At the DD-r2SCANH level, magnesium sulfate (P3_121) shows an excess of the least direct gap over the band gap by DD-r2SCANH of 0.05 eV.

According to r2SCAN+rVV10, RbKCl (P4/nmm) has a density of 1.89 g/cm³, an energy above competing phases of 67 meV/atom, a cohesive energy of 2.48 eV/atom and a states at Fermi level of 0.29 per eV per atom.

According to HSE06, LiB3O5 (P1) has a magnetic moment of 0.00 μB/atom.

According to r2SCAN+U, LuVO3 perovskite has a largest atomic moment of 1.52 μB, a magnetisation of 0.43 T and a lead of parallel spins over the best other order of 5 meV per magnetic atom. As measured, it has an ordered moment of 1.18 μB (distorted perovskite, for V, 4.2 K, neutron diffraction).

According to PBE, Li2SrTe2 (I4/mmm) has a calculated least direct gap of 1.79 eV.

According to PBE, actinium oxide (P-3m1) has a formation energy of -3.30 eV/atom.

At the r²SCAN level, Ba2CuPdO4 (P2_1/m) shows a largest atomic moment of 0.48 μB, a magnetisation of 0.00 T and a lead of parallel spins over the best other order of -72 meV per magnetic atom.

At the G0W0 with spin-orbit coupling level, Sr2HgF6 (I4/mmm) shows a calculated band gap of 5.68 eV.